An ordered monolayer of the thiol C6H5F9S (R-SH → RS* + ½ H2, R = 1H,1H,2H,2H-perfluorohexyl) on unmodified copper (111) (packing density 2.6 molecules/nm², 1 per supercell) was studied in optB88-vdW on rev-vdW-DF2 geometries (remark: this kind of calculation missed its lab check; without the metal adatoms that real thiolates bind; such changes were mostly too negative; noisy by about 0.05 eV), where its work function difference (coated minus uncoated) equals 0.24 eV.